DFT results

- CaGa2O4 (P21/c), Ga vacancy, site 4e at 0.3 0.1 0.89, in the growth that favours it most: r2SCAN with HSE06 band edges (remark: further charges may be stable) energy of formation for net charge +3 with the electron chemical potential at the VBM 0.48 eV, energy of formation for net charge +2 with the electron chemical potential at the VBM 2.10 eV, energy of formation for net charge +1 with the electron chemical potential at the VBM 3.15 eV, energy of formation for net charge 0 with the electron chemical potential at the VBM 5.09 eV, energy of formation for net charge -1 with the electron chemical potential at the VBM 6.82 eV, energy of formation for net charge -2 with the electron chemical potential at the VBM 9.68 eV
- Sr₆CaZr(BO₃)₆ (No. 148), point defect F_{O}, Wyckoff site 18f, x = 0.01, y = 0.26, z = 0.19, optimal growth conditions for forming this defect: r2SCAN with HSE06 band edges (remark: further charges may be stable) energy of formation for net charge +1 with the electron chemical potential at the VBM -2.56 eV
- LaZnSbO (P4/nmm), Sb vacancy, in the growth that favours it most: r2SCAN with HSE06 band edges energy of formation for net charge +1 with the electron chemical potential at the VBM 0.95 eV, energy of formation for net charge -1 with the electron chemical potential at the VBM 1.89 eV, energy of formation for net charge -2 with the electron chemical potential at the VBM 2.64 eV, energy of formation for net charge -3 with the electron chemical potential at the VBM 3.52 eV
- wurtzite-kesterite CZSiS, point defect Si_{Zn}, at the allowed chemical potentials that minimize its formation energy: r2SCAN with HSE06 band edges (remark: further charges may be stable) energy of formation for net charge +2 with the electron chemical potential at the VBM -0.33 eV, energy of formation for net charge +1 with the electron chemical potential at the VBM 0.97 eV, energy of formation for net charge 0 with the electron chemical potential at the VBM 2.19 eV, energy of formation for net charge -1 with the electron chemical potential at the VBM 4.88 eV, energy of formation for net charge -2 with the electron chemical potential at the VBM 7.22 eV, energy of formation for net charge -3 with the electron chemical potential at the VBM 9.98 eV
- Na₈GeAs₄ (No. 227), point defect Va_{Na}, growth environment most conducive to this defect, lattice site 16c (0, 0, 0): r2SCAN with HSE06 band edges (remark: further charges may be stable) energy of formation for net charge +3 with the electron chemical potential at the VBM 0.58 eV, energy of formation for net charge +1 with the electron chemical potential at the VBM 0.87 eV, energy of formation for net charge 0 with the electron chemical potential at the VBM 0.86 eV, energy of formation for net charge -1 with the electron chemical potential at the VBM 1.24 eV
- lanthanum orthovanadate (No. 14), vanadium self-interstitial, at the allowed chemical potentials that minimize its formation energy: r2SCAN with HSE06 band edges energy of formation for net charge -1 with the electron chemical potential at the VBM 7.17 eV
- Bi₁₂SnO₂₀ (No. 197), point defect Va_{O}, growth environment most conducive to this defect, lattice site 8c (0.19, 0.19, 0.19): r2SCAN with HSE06 band edges (remark: further charges may be stable) energy of formation for net charge +2 with the electron chemical potential at the VBM -3.15 eV, energy of formation for net charge +1 with the electron chemical potential at the VBM -0.47 eV, energy of formation for net charge 0 with the electron chemical potential at the VBM 1.76 eV
- orthorhombic lanthanum rhodium oxide, point defect Va_{O}, Wyckoff position 8d at (0.2, 0.55, 0.7), chemical potential limit that minimizes the defect formation energy: r2SCAN with HSE06 band edges (remark: further charges may be stable) energy of formation for net charge 0 with the electron chemical potential at the VBM 1.85 eV, energy of formation for net charge -1 with the electron chemical potential at the VBM 3.29 eV
- Y₂ScInS₆ (No. 146), point defect Zr_{Y}, 3a position (0, 0, 0), optimal growth conditions for forming this defect: r2SCAN with HSE06 band edges (remark: further charges may be stable) energy of formation for net charge +1 with the electron chemical potential at the VBM -1.57 eV
- Bi₇Nb₃O₁₈ (No. 1), point defect Oᵢ, at the allowed chemical potentials that minimize its formation energy: r2SCAN with HSE06 band edges (remark: further charges may be stable) energy of formation for net charge 0 with the electron chemical potential at the VBM 2.18 eV, energy of formation for net charge -2 with the electron chemical potential at the VBM 3.97 eV
- AgCuAl₂S₄ (No. 121), point defect Va_{Ag}, at the allowed chemical potentials that minimize its formation energy: r2SCAN with HSE06 band edges energy of formation for net charge 0 with the electron chemical potential at the VBM 0.56 eV, energy of formation for net charge -1 with the electron chemical potential at the VBM 0.81 eV
- CdZnS₂ (No. 33), point defect Li_{Zn}, at the allowed chemical potentials that minimize its formation energy: r2SCAN with HSE06 band edges (remark: further charges may be stable) energy of formation for net charge +2 with the electron chemical potential at the VBM 1.42 eV, energy of formation for net charge +1 with the electron chemical potential at the VBM 1.39 eV, energy of formation for net charge 0 with the electron chemical potential at the VBM 1.12 eV, energy of formation for net charge -1 with the electron chemical potential at the VBM 1.52 eV
- kesterite Cu2ZnGeS4 (I-4), S vacancy, in the growth that favours it most: r2SCAN with HSE06 band edges (remark: further charges may be stable) energy of formation for net charge +2 with the electron chemical potential at the VBM 2.31 eV, energy of formation for net charge 0 with the electron chemical potential at the VBM 1.54 eV
- MgCdSe2 (R3m), F on Se's site, site 3a at 0 0 0.37, in the growth that favours it most: r2SCAN+rVV10 with HSE06 band edges energy of formation for net charge +1 with the electron chemical potential at the VBM 0.33 eV, energy of formation for net charge -1 with the electron chemical potential at the VBM 4.19 eV
- WMoSe₄ (No. 35), point defect N_{Se}, crystallographic site 4e at (0, 0.38, 0.83), synthesis conditions most favoring the defect: r2SCAN+rVV10 with HSE06 band edges energy of formation for net charge 0 with the electron chemical potential at the VBM 1.51 eV, energy of formation for net charge -1 with the electron chemical potential at the VBM 1.84 eV
- ditin(II) oxide sulfate (No. 114), point defect C_{O}, crystallographic site 8e at (0.17, 0.19, 0.65), synthesis conditions most favoring the defect: r2SCAN with HSE06 band edges energy of formation for net charge +4 with the electron chemical potential at the VBM 2.13 eV, energy of formation for net charge +3 with the electron chemical potential at the VBM 3.41 eV, energy of formation for net charge +1 with the electron chemical potential at the VBM 4.16 eV, energy of formation for net charge 0 with the electron chemical potential at the VBM 5.65 eV, energy of formation for net charge -1 with the electron chemical potential at the VBM 7.09 eV, energy of formation for net charge -2 with the electron chemical potential at the VBM 9.36 eV